{"compound": "a parallel bilayer of BN in Ab Ab stacking", "system": "under a vertical pressure of 0.5 GPa, sites lettered from the bottom, anions in capitals", "method": "DFT (LDA)", "remark": "not checked against measurements", "energy (enthalpy) relative to Ab Bc stacking [meV per unit cell]": 32.17, "vertical distance between the nearest atomic planes of adjacent layers [Å]": 3.504}